r2SCAN ΔSCF gives an In atom (with a share of the trapped electrons; neighbours O at 2.13, 2.18, 2.29 and 2.38 Å; nearest metal In at 2.83 Å; 3.25 Å from the defect) at interstitial H (charge -1; as a hydroxyl; nearest metals In at 2.4 Å, Zn at 2.5 Å, In at 2.7 Å, In at 2.9 Å and In at 2.9 Å) in a-InZnO (In:Zn = 5:1) (remark: not checked against measurements; a learned potential made the glass; it may ionize in a larger cell; metals trap two of the electrons, and in HSE06 such forms are almost never as stable as charge +1; without the cell's charged background, about 0.2 eV higher per unit of positive charge) an In 3d chemical shift in binding energy, referenced to the average of all In sites in the defect-free film of -0.12 eV.

LAK ΔSCF on r2SCAN geometries predicts that an In atom (neighbours O at 2.18, 2.21, 2.23, 2.29 and 2.43 Å; H at 1.72 Å; nearest metal Ga at 3.04 Å; 1.72 Å from the defect) at interstitial H (charge -1; as H on metal; nearest metals In at 1.7 Å, In at 3.0 Å, Ga at 3.1 Å, Ga at 3.3 Å and Ga at 3.6 Å) in amorphous multicomponent oxide with In, Ga and Zn cations in a mole ratio of 2:3:1 (remark: not checked against measurements; a learned potential made the glass; usually not the lowest form at this charge; without the cell's charged background, about 0.2 eV higher per unit of positive charge) has an In 3d chemical shift in binding energy, referenced to the average of all In sites in the defect-free film of -0.20 eV.

HSE06 ΔSCF on r2SCAN geometries gives an In atom (with a share of the trapped electrons; neighbours O at 2.17, 2.20, 2.23 and 2.37 Å; nearest metal In at 2.81 Å; 2.63 Å from the defect) at interstitial H (charge -1; as a hydroxyl; nearest metals In at 2.6 Å, In at 2.6 Å, In at 2.7 Å, Ga at 3.1 Å and In at 3.1 Å) in amorphous multicomponent oxide with In, Ga and Zn cations in a mole ratio of 4:1:1 (remark: not checked against measurements; a learned potential made the glass; metals trap two of the electrons, and in HSE06 such forms are almost never as stable as charge +1; includes a lasting rearrangement of the glass; without the cell's charged background, about 0.2 eV higher per unit of positive charge) an In 3d chemical shift in binding energy, referenced to the average of all In sites in the defect-free film of 0.43 eV.

r2SCAN ΔSCF gives an In atom (with a share of the trapped electrons; neighbours O at 2.08, 2.16 and 2.55 Å; nearest metal Zn at 2.50 Å; 3.32 Å from the defect) at an O vacancy holding one H (charge -1; as H on metal; the missing O was bonded to 3 In and 1 Zn; nearest metals Zn at 1.7 Å, In at 1.9 Å, In at 2.7 Å, Zn at 3.1 Å and In at 3.2 Å) in amorphous multicomponent oxide with In, Ga and Zn cations in a mole ratio of 5:1:6 (remark: not checked against measurements; a learned potential made the glass; metals trap two of the electrons, and in HSE06 such forms are almost never as stable as charge +1; without the cell's charged background, about 0.2 eV higher per unit of positive charge) an In 3d chemical shift in binding energy, referenced to the average of all In sites in the defect-free film of 0.00 eV.